Calculated properties

rhombohedral Sb (R-3m, No. 166), +1% [11-20] uniaxial strain, lateral dimensions fixed
functional: PBEsol
strain energy: 0.571 meV/atom
axial stress under uniaxial loading (tensile positive): 0.968 GPa

ordered Cd0.25Zn0.75Te (P3m1, No. 156), +1% uniaxial deformation along [0001]
functional: Stillinger-Weber (force field)
strain energy: 0.544 meV/atom
axial stress under uniaxial loading (tensile positive): 0.594 GPa